Computed values

SnPbS$_{2}$ (No. 160) by revPBE0 (remark: without LO-TO splitting) -> highest optical phonon frequency at Γ 255 cm⁻¹